formula	symmetry	case	method	remark	result
interstitial F at the coincidence interface of tetragonal MoSi2(110) with O-terminated α-quartz SiO2(0001)	-	one solute per 1.59 nm² of interface, lattice-matched at 9:7 surface cells with a 19° twist, mismatch strain of 4.4% and 4% taken up by SiO$_2$	RPBE	not checked against measurements; an idealized interface, with no sites tried inside the SiO2; the partner has distorted	segregation energy from an interstitial site in bulk MoSi2 (negative if bound) (most stable site) -6.46 eV
hexagonal La$_2$O$_3$(0001) hydroxylated to 10.0 OH/nm²	-	reaction O-H* + O-Ta(NtBu)(NEt2)2* → (O)2Ta(NtBu)(NEt2)* + HNEt2 (later ligand exchange; following O-H* + Ta(NtBu)(NEt2)3 → O-Ta(NtBu)(NEt2)2* + HNEt2; the grafted Ta is bonded to one O and one OH of the surface), surface cell area 1.20 nm²	rev-vdW-DF2//r²SCAN+rVV10	not checked against measurements; may be largely strain; other bonds change too	reaction energy (to the separated products) 1.01 eV; reaction energy (to the adsorbed products, before desorption) 0.14 eV; desorption energy of the gaseous product 0.87 eV
W on Ga's site with added H near the interface of amorphous SiO2 on β-Ga2O3(-201)	-	β-Ga$_2$O$_3$, 2.6 Å from interface 1	hybrid DFT (HSE06)	one site in one model; this method missed its lab check	isotropic W-183 hyperfine coupling of the atom with the most spin (charge state +2) -95.3 MHz
c-silicon	-	Au-Fe pair ($\mathrm{Au_{Si}}$–$\mathrm{Fe_{i}}$), charge +1, spin 1, about Cs symmetry, nucleus: Fe with 9 Si at 2.42 to 2.86 Å and 1 Au at 2.59 Å, part of the defect and with the most spin	PBEsol on HSE06 geometries	transition-metal guests' couplings missed their lab check; another electronic state than HSE06's; may be spin-contaminated; the orbital term is left out, and may be large	isotropic ⁵⁷Fe hyperfine coupling a -1.73 MHz; axial ⁵⁷Fe hyperfine coupling b (A∥ = a + 2b) -0.30 MHz
diamond-cubic Ge	Fd-3m	S on Ge's site next to a vacancy of Ge, net spin 0 μB at charge 0 and 1 μB at charge -1	HSE06 + one-dimensional multiphonon theory	the spin is unsure; depends on the cell's size; from an extrapolated curve; other routes probably dominate; such values missed their lab check badly, and real capture can be far faster	direct multiphonon capture cross-section at 300 K (electron capture at charge 0) 1.5e-20 cm²; direct multiphonon capture cross-section at 150 K (electron capture at charge 0) 2.3e-24 cm²; direct multiphonon capture cross-section at 450 K (electron capture at charge 0) 6.8e-19 cm²; direct multiphonon capture coefficient at 300 K (electron capture at charge 0) 3.7e-13 cm³/s; activation energy of the capture cross-section near 300 K (electron capture at charge 0) 0.28 eV
interstitial In near the interface of amorphous SiO$_2$ on amorphous InGaZnO$_4$ (model 2)	-	site in a-SiO$_2$ at 3.7 Å from interface no. 2, coordinated by 4 O in the +3 state and by 1 O in the +1 state	hybrid DFT (HSE06)	one site in one model	net spin moment (charge state +1) 0.00 μB; length of the In atom's shortest bond, to O (charge state +1) 2.401 Å; intrinsic atomic orbital (IAO) charge of the In atom (charge state +1) 0.60 e
shorted PbTiO$_3$-based FeCAP (P4mm phase, (001) orientation) with Cu(001) electrodes	-	16 cation planes, bottom interface TiO$_2$-terminated, top interface PbO-terminated, fcc Cu electrodes taking the film's in-plane lattice constant, abrupt single-domain, final polarization toward the top from spontaneous switching of the opposite starting polarity, planes counted from the bottom	r²SCAN+rVV10	not checked against measurements; the electrode is strained by up to 8.7%	out-of-plane polar cation-anion offset in cation plane 7 0.29 Å; out-of-plane polar cation-anion offset in cation plane 8 0.39 Å; out-of-plane polar cation-anion offset in cation plane 9 0.29 Å; out-of-plane polar cation-anion offset in cation plane 10 0.39 Å; out-of-plane polar cation-anion offset in cation plane 11 0.29 Å; out-of-plane polar cation-anion offset in cation plane 12 0.39 Å
(44$\bar{8}$1) twin in WC-type TaN	-	-	DFT (r2SCAN)	not checked against measurements; a lower structure may exist	work of separation to the crystal's plain, relaxed faces 4.12 J/m²
amorphous Ta3N5	-	one Ar atom	transition-state theory on PBE0-D3(BJ) on r²SCAN+rVV10 geometries	not checked against measurements; a learned potential made the glass; uncertain by an order of magnitude or more; a real film may be far more permeable; in some cells a lower path may be missing, or what the saddle joins is unconfirmed, or the barrier is only a lower bound for its path	log10 of the permeability in mol/(m s Pa) (dilute gas, 25 °C, median over 5 cells) -108.1; log10 of the permeability in mol/(m s Pa) (dilute gas, 200 °C, median over 5 cells) -73.5; log10 of the permeability in mol/(m s Pa) (dilute gas, 400 °C, median over 5 cells) -55.9
amorphous indium-gallium oxide (1:2 In:Ga)	-	Ga atom (bonded to 5 O; 3.90 Å from the defect) at interstitial H (charge -1; as H on metal; nearest metals In at 1.8 Å, Ga at 1.9 Å, Ga at 2.6 Å, In at 2.7 Å and Ga at 3.2 Å)	DFT (r2SCAN)	such values missed their lab check; a learned potential made the glass; usually not the lowest form at this charge	quadrupole coupling C_Q of ⁷¹Ga -23.8 MHz; field-gradient asymmetry η 0.89
GaN:Ti (P63mc, [Ti] = 2.7×10²¹ cm⁻³, 6.25% of Ga sites)	-	neutral dopant superlattice, lattice fixed at the undoped r2SCAN value, C$_s$ site, without SOC	LAK on r²SCAN geometries	the same calculation in HSE06 missed its lab check; another form is close in energy, and other methods may prefer it; the band is ill-defined, so it's taken as rigid; dopant states pin the Fermi level, so the carrier count is an estimate	Fermi level above the valence band edge 3.371 eV; rise of the absorption edge 0.715 eV
underdense amorphous InGaZnO$_4$ of density 5.53 g/cm³	-	H that isn't a hydroxyl's at an O vacancy holding one H (charge 0; with one electron trapped on metals)	HSE06 on r²SCAN geometries	not checked against measurements; a learned potential made the glass; such forms are almost never the stable ones; most sites may ionize in a larger cell; some sites aren't minima in HSE06	isotropic ¹H hyperfine coupling (mean over the 6 sites where it's bonded to 1 In and 1 Zn) 92 MHz; isotropic ¹H hyperfine coupling (mean over the 3 sites where it's bonded to 2 Zn) 115 MHz
ligand substitution [Co(H$_2$O)$_6$]²⁺ + C$_6$H$_{18}$N$_4$ ⇄ [Co(C$_6$H$_{18}$N$_4$)(H$_2$O)$_2$]²⁺ + 4 H$_2$O in aqueous medium	-	ligand, in any protonation state: triethylenetetramine	ωB97M-V/SMD//B3LYP-D4 with no outer waters	this method missed its lab check; the method's mean absolute error on like measurements is 9.3 log units	log10 of the binding constant at 25 °C 24.6; standard Gibbs energy of reaction at 25 °C -140.6 kJ/mol
reaction CoH(PF$_3$)$_4$(g) + 2 SiHCl$_3$(g) + 3/2 H$_2$(g) → CoSi$_2$(s) + 4 PF$_3$(g) + 6 HCl(g)	-	-	optB88-vdW//rev-vdW-DF2	this method missed its lab check, putting depositions too far uphill	electronic reaction energy 5.56 eV; reaction free energy with each gas at 1 bar (200 °C) 1.33 eV; reaction free energy with each gas at 1 bar (300 °C) 0.52 eV; reaction free energy with each gas at 1 bar (400 °C) -0.29 eV
COOH* → CO* + OH* step on the Si-terminated ZrSi$_2$(021) slab (bulk axes ordered c < a < b)	-	-	harmonic transition-state theory on RPBE//rev-vdW-DF2	the barrier may be too low, as DFT didn't follow the whole path	log10 of the forward rate constant in s⁻¹ (200 °C) 7.2; log10 of the forward rate constant in s⁻¹ (300 °C) 8.4; log10 of the forward rate constant in s⁻¹ (400 °C) 9.4; log10 of the backward rate constant in s⁻¹ (300 °C, per site at unit coverages) 1.1
zinc-blende GaAs	F-43m	Be on Ga's site next to a vacancy of Ga, net spin 3 μB at charge -1 and 2 μB at charge -2, in a metastable form at charge -1	hybrid DFT (HSE06)	the spin is unsure; the pair isn't bound at some charges	transition level above valence band (-1/-2) 0.36 eV; transition level below conduction band (-1/-2) 0.99 eV
reactant complex of the gas-phase reaction Mo(N(CH3)2)4 + C6H5OH → Mo(OC6H5)(N(CH3)2)3 + HN(CH3)2	-	singlet; second reactant: a molecular model of a phenolic hydroxyl; surface modeled: an oxidised carbon mask, or a resist	ωB97X-D3(BJ)	-	entropy at 298 K and 1 bar relative to the separated reactants -163.0 J/(mol K); total Hirshfeld charge on the first reactant's atoms 0.09 e
near-interface V_Ga at SiO$_2$/GaN(1$\bar{1}$00)	-	6.3 Å inside the GaN layer from interface no. 1, 4-fold N coordination	hybrid DFT (HSE06)	one site in one model; a metastable level; the defect moves or rebonds away from this site; this method missed its lab check	transition level above valence band of GaN (+3/+2) 0.91 eV; transition level below conduction band of GaN (+3/+2) 2.30 eV; transition level above valence band of amorphous SiO2 (+3/+2) 1.80 eV; transition level below conduction band of amorphous SiO2 (+3/+2) 5.67 eV
HZO	Pc	W-vacancy pair ($\mathrm{W_{Hf}}$–$\mathrm{V_{Hf}}$), polar orthorhombic phase, Hf and Zr in alternate (001) planes, charge -1, spin 1/2, about C1 symmetry, nucleus: Zr with 7 O at 2.01 to 2.28 Å, 2.15 Å from the atom with the most spin	hybrid DFT (HSE06)	this charge is never the stable one; the isotropic part is numerically unsure by about 3 MHz; the isotropic part lacks core polarization	principal ⁹¹Zr hyperfine value (smallest in size) 9.31 MHz; principal ⁹¹Zr hyperfine value (middle in size) 12.1 MHz; principal ⁹¹Zr hyperfine value (largest in size) 13.1 MHz
amorphous In-Ga-Zn oxide (In:Ga:Zn = 1:1:2)	-	O atom (bonded to 1 In, 1 Ga and 1 Zn; 2.93 Å from the defect) at interstitial H (charge -1; as H on metal; nearest metals Ga at 1.7 Å, Zn at 2.2 Å, In at 2.2 Å, Zn at 2.8 Å and In at 3.1 Å)	DFT (r2SCAN)	not checked against measurements; a learned potential made the glass; usually not the lowest form at this charge; without the cell's charged background, about 0.2 eV higher per unit of positive charge; with the core hole its sign may differ	initial-state O 1s binding-energy shift (relative to its element's mean in the defect-free film) -0.18 eV; initial-state O 1s binding-energy shift (relative to the same atom without the defect) 0.11 eV
a-Ga$_2$O$_3$	-	Ga atom (bonded to 4 O; 3.45 Å from the defect) at an O vacancy holding one H (charge -1; as H on metal; the missing O was bonded to 3 Ga; nearest metals Ga at 1.7 Å, Ga at 1.7 Å, Ga at 2.0 Å, Ga at 3.3 Å and Ga at 3.3 Å)	DFT (r2SCAN)	such values missed their lab check; a learned potential made the glass; metals trap two of the electrons	quadrupole coupling C_Q of ⁷¹Ga 10.0 MHz; field-gradient asymmetry η 0.78
an extra Ti atom in amorphous LaAlO3	-	charge +3, Fermi level at mid-gap, mean over cells' lowest sites	DD-PBE0 on r²SCAN geometries	not checked against measurements; a learned potential made the glass	solution energy (against a free Ti atom) -8.09 eV
O dangling bond (backed by two Al) with F in place of the O near the interface of amorphous Al2O3 on monolayer WSe2	-	z = 1.5 Å into amorphous Al$_2$O$_3$, with z = 0 at interface 1	HSE06+D3(BJ)	one site in one model; shallow levels aren't counted	stable charge across the gap of monolayer WSe2 0.00 e
hydroxylated ($\bar{1}$11) face of monoclinic-phase HfO$_2$ bearing 2.3 terminal and 2.3 bridging OH groups per square nanometer	-	C atom (in C4H10Ga; bonded to 3 H and C; 2.0 Å above the adsorbate-free surface's top heavy atom) of the adsorbed product of the step O-H* + GaEt3 → O-GaEt2* + C2H6, adsorbed at an areal density of 0.76/nm²	PBEsol ΔSCF on r²SCAN+rVV10 geometries	not checked against measurements; the product may have lower forms	core-level C 1s binding-energy shift (relative to C bonded to 3 H and C in gaseous GaEt3) -0.83 eV
uncovered (111) face of rhodium	-	band of the symmetric N-H stretch of NH2 bonded to N and Rh (one mode per cell) at the reacting site after the step N2H4 → NHNH2* + H* (N2H4 dissociates at a bond to H), 1.0 nm² supercell	r²SCAN+rVV10	the product may have lower forms	mean length of the stretching bonds 1.020 Å; Cartesian force constant between the bond's two atoms (along the bond) 38.6 eV/Å²
silicon carbide	F$\bar{4}$3m	B substituting for Si at the Si core of a 90° Shockley partial, Burgers vector 1/6⟨112⟩, line along ⟨110⟩, glide plane (111), core structure: glide set, with the double-period reconstruction, one defect per 12.3 Å of line	HSE06 on r²SCAN geometries	not checked against measurements	most stable charge state (at the core, Fermi level at mid-gap) 1 e; most stable charge state (in the bulk, Fermi level at mid-gap) -1 e; transition level above the bulk valence band (+1/-1, at the core) 1.80 eV; transition level above the bulk valence band (0/-1, in the bulk) 0.39 eV
MoO$_2$Br(ads) on Mo$_3$Si(110) with Si termination and a precoverage of 17.7 Si/nm²	-	1.35 nm² surface supercell	r²SCAN+rVV10//rev-vdW-DF2	the same calculation in rev-vdW-DF2 missed its lab check on clean surfaces; the surface itself rearranges; the search may have missed a lower arrangement of the layer; the clean surface was searched harder than the layer	change in adsorption energy from the clean surface (positive if weaker) 0.40 eV
In at the Σ17 (530)[001] symmetric tilt boundary in bcc Mo	-	areal solute density 1/0.87 nm⁻²	RPBE	the same calculation in r2SCAN missed its lab check	segregation energy from a substitutional site in bulk Mo (negative if bound) (most stable site) -0.77 eV
corundum (aluminum oxide)	-	Ag replacing Al ($\mathrm{Ag_{Al}}$), net magnetization 0 μB (q = +2), 1 μB (q = +1)	hybrid DFT (HSE06)	-	transition level above valence band (+2/+1) 0.77 eV; transition level below conduction band (+2/+1) 7.34 eV
gas-phase dissociation CrCpF⁻ → CrF⁻ + Cp	-	-	ωB97M-V//ωB97X-D3(BJ)	not checked against measurements	dissociation energy at 0 K 3.11 eV
reaction of In(CH$_3$O)$_2$Cl with CH$_3$OH to form In(CH$_3$O)$_3$ and HCl in the gas phase	-	-	ωB97X-D3(BJ)	-	reaction entropy at 298 K and 1 bar -21.9 J/(mol K); zero-point contribution to the reaction enthalpy -11.9 kJ/mol
bare Cu(100)	-	reaction N2H4 → NH2* + NH2* (dissociative adsorption), 1.01 nm² cell	r²SCAN+rVV10	not checked against measurements	adsorption energy before reaction (negative if bound) -1.22 eV; reaction energy (from the separated reactants to the product) -2.81 eV